{"compound": "tetragonal Co2EuSi2", "space_group": "No. 139", "method": "PET-OMat-S (machine-learned potential)", "volume per atom [A^3/atom]": 15.5}
{"compound": "rhombohedral AlInO3", "space_group": "No. 155", "method": "DFT-PBE", "C44 [GPa]": 75.57, "ν_VRH": 0.304, "v_L (polycrystal) [km/s]": 7.200, "aggregate shear-wave velocity V_S [km/s]": 3.822, "elastic Debye temperature θ_D [K]": 573.4}
{"compound": "SnPbSi4C3Ge3", "space_group": "Cm", "method": "DFT (r2SCAN)", "heat of formation [eV atom⁻¹]": 0.46}
{"compound": "orthorhombic CrTaHfN3", "space_group": "No. 44", "method": "PET-OMat-S (machine-learned potential)", "remark": "doubtful: it relaxed to a cell whose proportions differ from the given one's by over 8%", "volume per atom [A^3/atom]": 10.9}